crystal	space group	system	theory	result	measured
Mg2GeS3	P-3m1	-	r²SCAN	mass density 3.24 g/cm3; E_hull (compound itself excluded from the hull) 116 meV/atom; cohesive energy 3.82 eV per atom	-
FeRuSi4	Cmce	-	r²SCAN	mass density 5.70 g/cm3; E_hull (compound itself excluded from the hull) 12 meV/atom; cohesive energy 5.35 eV per atom	-
Ba2PtTiO6	Fm-3m	-	r2SCAN+U	mass density 7.90 g/cm3; E_hull (compound itself excluded from the hull) 22 meV/atom	-
ordered Mg0.5Zn0.5Hf0.5Ti0.5Al2	Pmm2	-	r²SCAN	mass density 5.33 g/cm3; cohesive energy 3.93 eV per atom; DOS at E_F 0.285 per eV per atom	-
YBiAl2S6	Pmn2_1	-	r²SCAN	mass density 4.42 g/cm3; cohesive energy 4.40 eV per atom	-
Cu9Be4AuSi4B2S20	P1	-	r²SCAN	mass density 4.03 g/cm3; E_hull (compound itself excluded from the hull) 39 meV/atom; cohesive energy 4.23 eV per atom	-
orthorhombic CaTiO3	Pnma	-	r²SCAN	mass density 4.05 g/cm3; E_hull (compound itself excluded from the hull) -32 meV/atom; cohesive energy 6.51 eV per atom	density 4.1 g/cm³ (orthorhombic phase II, 298 K)
ReAlGe	P4/nmm	-	r²SCAN	mass density 11.04 g/cm3; E_hull (compound itself excluded from the hull) 32 meV/atom; cohesive energy 5.23 eV per atom	-
Ag3Ge2Si3P6	I-43m	-	r2SCAN+rVV10	mass density 4.66 g/cm3; E_hull (compound itself excluded from the hull) -38 meV/atom; cohesive energy 3.96 eV per atom	-
ScZr7Ru	P1	ISPIN = 1	r²SCAN	mass density 6.55 g/cm3; cohesive energy 5.70 eV per atom; DOS at E_F 1.006 per eV per atom	-
CsRbHfMoN4	P213	-	r²SCAN	mass density 5.48 g/cm3; E_hull (compound itself excluded from the hull) 10 meV/atom; cohesive energy 5.01 eV per atom	-
Y4As3Se	Pm-3m	-	r²SCAN	mass density 5.60 g/cm3; E_hull (compound itself excluded from the hull) 7 meV/atom; cohesive energy 5.38 eV per atom; DOS at E_F 0.21 per eV per atom	-